DFT results

At the r2SCAN level, the PtGaS(100) surface (space group #14) shows a work function Φ of 5.2 eV.